Computed values

rhombohedral Sc4Ir2Au (R-3m), Cd_Au defect, sublattice concentration 1/4 by MS-B86bl (remark: doubtful: it includes the strain energy of another functional's geometry) → ΔE_sub 1.33 eV
tetragonal Zr2VAuN (P4/mmm) by SevenNet-l3i5 (machine-learned potential) → single-crystal elastic constant C44 35.65 GPa, Poisson's ratio (Voigt–Reuss–Hill average) 0.356
rhombohedral Mo2Mn3Co (R-3m) by PBEsol → DOS near E_F (about ±0.4 eV) 1.187 states/eV per atom, Voigt–Reuss–Hill shear modulus 145.0 GPa, aggregate Young's modulus Y (VRH) 375.7 GPa, single-crystal elastic constant C11 511.7 GPa, single-crystal elastic constant C12 217.5 GPa, single-crystal elastic constant C13 195.4 GPa
cubic Ti6Ru7Al16 (Fm-3m), Va_Ru^{0} defect (site 1 of 2), 29-atom cell, μ_i = μ_i(pure element) by LAK (remark: doubtful: it includes the strain energy of another functional's geometry) → formation enthalpy 1.72 eV
MnAg3S4 (I-42m), (100) surface, 5.6 Å film by LDA → magnetic moment 0.25 μB per atom
rhombohedral PtAg3 (11-20) (R-3m), t_film = 4.2 Å by WC (remark: doubtful: it includes the strain energy of another functional's geometry) → E_surf 1.71 J m-2
Hf2S3Te (C2/m), sheet, 1 layer by rVV10 → cleavage energy E_cl 0.37 J m-2
orthorhombic CaCuP2 (1 0 0) (Cmcm), t_film = 10.2 Å by HSE06 → computed band-gap energy 0.00 eV
trigonal Zn6S3Se2Te (P3m1) by HSE06 → computed widest gap in the density of states around E_F 1.236 eV, computed electronic gap between occupied and empty levels 1.236 eV
NiBi2PtO6 (R3), neutral O vacancy (2-fold site), 30-atom cell by r2SCAN → cell spin magnetic moment 6 μ_B, highest spin magnetic moment among all atomic sites 1.624 μ_B
tetragonal AuInSn (P42/mmc), Ge_Sn defect, doped with 25% germanium by v2-sregTM → DOS near E_F (about ±0.4 eV) 0.363 states/eV per atom
tetragonal ZrInTe (1 0 0) (I4/mmm), t_film = 6.0 Å by r2SCAN+SOC (remark: doubtful) → DOS near E_F (about ±0.2 eV) 0.744 states/eV per atom
rhombohedral Be2Zn5S4Se3 (R3m), Zn_i^{0} defect, simulation box of 56 atoms by r2SCAN → cell spin magnetic moment 0.000 μ_B, highest spin magnetic moment among all atomic sites 0.000 μ_B
orthorhombic Ba2PdZn4Ge3 (C222) by r2SCAN → DOS near E_F (about ±0.4 eV) 0.256 states/eV per atom
CaTi2O4-type MgAl2O4, Ta_Mg defect, sublattice concentration 1/10 by LDA+U → cell spin magnetic moment 1 μ_B, highest spin magnetic moment among all atomic sites 0.658 μ_B
tetragonal Pt4PdAu (1 0 1) (P4/mmm), t_film = 10.8 Å by PBEsol → WF 5.32 eV
monoclinic ScAg8Zn4 (C2/m), Va_Ag^{0} defect (12-fold site), simulation box of 26 atoms by HISS → DOS near E_F (about ±0.4 eV) 0.337 states/eV per atom
monoclinic Rb2VF2Cl4 (C2/m) by PBEsol → magnetic moment 0.11 μB per atom
monoclinic Zr10FeSb5 (C2), Va_Sb^{0} defect (next to 2 Fe and 8 Zr), 32-atom cell, μ_i = μ_i(pure element) by BEEF-vdW (remark: doubtful: it includes the strain energy of another functional's geometry) → formation enthalpy 3.83 eV
Fe3PtPdNi3 (P4mm), neutral Ni-on-Fe antisite (next to 4 Fe, 4 Ni and 4 Pd), 32-atom cell, from the pure elements by PET-OMat-S (machine-learned potential) → formation enthalpy 0.04 eV
monoclinic SrZrAs2O8 (C2/m), Sb_As defect, sublattice concentration 1/6 by LDA → computed widest gap in the density of states around E_F 3.373 eV, computed electronic gap between occupied and empty levels 3.373 eV
TiBi2 (Fddd) by r2SCAN+D3(BJ)-ATM → heat of formation -0.19 eV per atom
W4STe7 (P3m1), As substituting for Te (site 1 of 7), 1 in 28 by rVV10 → ΔE_sub 0.56 eV
rhombohedral Ti6V7 (R-3m), Va_Ti^{0} defect (15-fold site), simulation box of 52 atoms by r2SCAN → DOS near E_F (about ±0.4 eV) 1.663 states/eV per atom
YTa7Se4 (Imm2), far pair by PET-OMAD-S (machine-learned potential) (remark: doubtful: it includes the strain energy of another functional's geometry) → pair binding energy (negative = bound) -2.664 eV
Sn2Si5C6Ge (R3m) by PET-MAD-S 1.6 (machine-learned potential) → heat of formation 0.27 eV per atom
monoclinic In5AlAsSb5 (Cm), Va_Sb^{0} defect (site 3 of 5), 36-atom cell, μ_i = μ_i(pure element) by HSE06 (remark: doubtful: it includes the strain energy of another functional's geometry) → formation enthalpy 3.36 eV
monoclinic V5Pd7 (1 0 0) (C2/m), t_film = 4.1 Å by HSE06 (remark: doubtful: it includes the strain energy of another functional's geometry) → E_surf 1.17 J m-2
monoclinic Ti2NbCo6Pt3 (Pm), Ni_Pt defect (next to 8 Co, 2 Nb and 2 Ti), sublattice concentration 1/6 by HSE06 (remark: doubtful: it includes the strain energy of another functional's geometry) → ΔE_sub -6.24 eV
tetragonal Ta3Mo2 (P4/mmm), Va_Mo^{0} defect (site 1 of 2), 40-atom host supercell, Ta-rich regime by PBEsol → formation enthalpy 3.01 eV
cubic VRuIrGa (F-43m) by r2SCAN → unit cell dimension a 6.020 Å, D_calc 12.60 g/cm3, average nearest-neighbour interatomic distance 2.607 Å, separation of the closest pair of atoms 2.607 Å
YScO2 (R-3m) by r2SCAN → unit cell dimension a 3.560 Å, c 18.27 Å